First-principles data

DD-RSH-CAM predicts that a substitutional Au impurity at the Te site (6-fold site) in Te4O9 (R-3) (1 in 8) has a calculated widest band gap in the vicinity of the Fermi level of 2.343 eV, a calculated energy separation between the highest filled and lowest empty states of 0.000 eV, a net spin magnetic moment per cell of 1 μB and a maximum spin magnetic moment on a single atom of 0.091 μB.

hybrid DFT (HSE06) gives KBa2BiO (P2/m) a calculated widest band gap in the vicinity of the Fermi level of 0.710 eV and a calculated energy separation between the highest filled and lowest empty states of 0.710 eV.

hybrid DFT (HSE06) gives Cd7S2Se3Te2 (Cm) a calculated widest band gap in the vicinity of the Fermi level of 0.803 eV and a calculated energy separation between the highest filled and lowest empty states of 0.803 eV.

DFT-PBEsol gives RhTe6Br3 (R-3c) a calculated widest band gap in the vicinity of the Fermi level of 1.041 eV and a calculated energy separation between the highest filled and lowest empty states of 1.041 eV.

mBEEF gives a substitutional Mo impurity at the Hf site in cotunnite HfO2 (1 in 8) a calculated widest band gap in the vicinity of the Fermi level of 1.845 eV and a calculated energy separation between the highest filled and lowest empty states of 1.845 eV. As measured, undoped HfO2 (phase not stated) has a band gap of 5.8 eV (approximate value).

HISS gives a substitutional Pd impurity at the Ni site in NiS6F2 (C2/m) (1 in 4) (remark: not the ground state; doubtful: the moment doesn't fit the electron count, so bands are partly filled on this k-mesh) a calculated widest band gap in the vicinity of the Fermi level of 1.814 eV, a calculated energy separation between the highest filled and lowest empty states of 0.000 eV, a net spin magnetic moment per cell of 7 μB and a maximum spin magnetic moment on a single atom of 1.765 μB.

evGW0@PBEsol gives Ge6SSe3Te2 (P3m1) a calculated widest band gap in the vicinity of the Fermi level of 0.446 eV and a calculated energy separation between the highest filled and lowest empty states of 0.446 eV.

HSE03 predicts that a substitutional Sb impurity at the Zn site in Sr-hardystonite (Sr2ZnSi2O7) (1 in 4) (remark: doubtful) has a calculated widest band gap in the vicinity of the Fermi level of 1.946 eV.

HSEsol predicts that a substitutional Ge impurity at the As site in a sheet of AsP (6.25% Ge) (remark: doubtful) has a calculated widest band gap in the vicinity of the Fermi level of 1.212 eV.

hybrid DFT (HSE06) gives Bi substituting for Y in scheelite-type YVO4 (I41/a) (1 in 4) a calculated widest band gap in the vicinity of the Fermi level of 3.953 eV and a calculated energy separation between the highest filled and lowest empty states of 3.953 eV. As measured, undoped YVO4 (I41/amd) has a band gap of 3.7 eV (host lattice of activated phosphor).

DFT (LDA) predicts that a neutral B interstitial in AlBN2 (P-4m2) (32-atom cell) has a calculated widest band gap in the vicinity of the Fermi level of 1.669 eV and a calculated energy separation between the highest filled and lowest empty states of 0.000 eV.

hybrid DFT (HSE06) gives GaAl4BN6 (P3) a calculated widest band gap in the vicinity of the Fermi level of 5.377 eV and a calculated energy separation between the highest filled and lowest empty states of 5.377 eV.